First-principles data

Calculations on a two-dimensional crystal of W2SSe3 (+2% in-plane uniaxial strain perpendicular to the shortest lattice vector) with r2SCAN (remark: doubtful) yield an ionization energy of 5.33 eV.

With PBEsol, we obtain for a two-dimensional crystal of Sn3S5Se (remark: doubtful) an ionization energy of 6.40 eV.

With HSE06, we obtain for a two-dimensional crystal of ZrSSe (remark: doubtful) an ionization energy of 6.17 eV.

With RPBE, we obtain for a sheet of Pt4Tl2Bi3Br3 (on the lattice of Pt4Tl2Bi3I3) (remark: doubtful) an ionization energy of 4.77 eV.

Calculations on a two-dimensional crystal of Sn2S3Se with PBE+SOC (remark: doubtful) yield an ionization energy of 6.19 eV.

Calculations on a two-dimensional crystal of HgPSeS2 (using the HgSbSeS2 cell parameters) with HSE06@PBE yield an ionization energy of 6.72 eV.

Calculations on a sheet of WMoSe4 with PBE yield an ionization energy of 5.24 eV.

With PBEsol, we obtain for a sheet of MoSe2 (+1.5% biaxial strain in its plane) an ionization energy of 5.44 eV.

With LDA, we obtain for a sheet of MoS2 (-1.2% biaxial strain in its plane) an ionization energy of 5.97 eV.

With LDA, we obtain for a two-dimensional crystal of MoTe2 an ionization energy of 5.15 eV.

With SCAN, we obtain for a two-dimensional crystal of NiO2 an ionization energy of 9.08 eV.

Calculations on a sheet of BiSbI6 with PBE+D3(BJ) yield an ionization energy of 6.19 eV.

Calculations on a two-dimensional crystal of GdLaBr6 with PBE yield an ionization energy of 7.62 eV.

Calculations on a sheet of InSbSe3 (on the lattice of BiSbSe3) with PBEsol (remark: doubtful) yield an ionization energy of 5.45 eV.

With PBE, we obtain for a two-dimensional crystal of MgO an ionization energy of 4.60 eV.

Calculations on a sheet of In2Ga2S3Te with PBE yield an ionization energy of 5.56 eV.

With SCAN, we obtain for a two-dimensional crystal of Sb2S3 an ionization energy of 6.09 eV.

With LDA, we obtain for a two-dimensional crystal of Ge2SeTe (in-plane strain: +3%, biaxial) an ionization energy of 4.69 eV.

With PBEsol, we obtain for a sheet of BN (+0.8% biaxial strain in its plane) an ionization energy of 5.93 eV.

Calculations on a two-dimensional crystal of AgP2BiSe6 (in-plane strain: -1.5%, biaxial) with PBE (remark: doubtful) yield an ionization energy of 5.67 eV.

Calculations on a two-dimensional crystal of Zr3S4Se2 with PBE yield an ionization energy of 6.01 eV.

Calculations on a two-dimensional crystal of CoCl2 (+2% in-plane uniaxial strain perpendicular to the shortest lattice vector, other dimensions fixed) with HSEsol yield an ionization energy of 8.19 eV.

Calculations on a two-dimensional crystal of YOCl (using the BiOCl cell parameters) with r2SCAN yield an ionization energy of 7.79 eV.

With PBE, we obtain for a two-dimensional crystal of WMoS4 an ionization energy of 5.78 eV.